DFT results

LDA predicts that Co12TaTi3 (R-3m, No. 166) (-1.2% equibiaxial strain in (0001)) has a density of states within about 0.4 eV of the Fermi level of 1.155 states/eV per atom, an energy relative to the unstrained cell of 6.722 meV/atom and a mean in-plane stress, positive in tension of -7.678 GPa.